detailed balance with unit sticking on RPBE//rev-vdW-DF2 predicts that Al(N(CH3)2)2(CH3O) adsorbed on Al-terminated D023-ZrAl3(110) (remark: the same calculation in rev-vdW-DF2 missed its lab check on binding energies) has a log10 k$_{des}$ (s⁻¹) at 200 °C of 3.4, a log10 k$_{des}$ (s⁻¹) at 300 °C of 6.5 and a log10 k$_{des}$ (s⁻¹) at 400 °C of 8.7. detailed balance with unit sticking on r²SCAN+rVV10//rev-vdW-DF2 gives Al(N(CH3)2)2(iPr-amd) adsorbed on Al/Cu-terminated θ-CuAl2(101) (iPr-amd: N,N'-diisopropylacetamidinate) (remark: the same calculation in rev-vdW-DF2 missed its lab check on binding energies) a log10 k$_{des}$ (s⁻¹) at 200 °C of -0.8, a log10 k$_{des}$ (s⁻¹) at 300 °C of 3.2 and a log10 k$_{des}$ (s⁻¹) at 400 °C of 5.9.